Crystal  Space group  Method  Electronic permittivity  Ionic permittivity  Refractive index  Birefringence  Reflectance below the gap  Electronic polarisability [Å³ per formula unit]
BaCaAuSb  F-43m  r²SCAN and r²SCAN+rVV10  19.3  13.6  4.39  0.000  0.395  24.9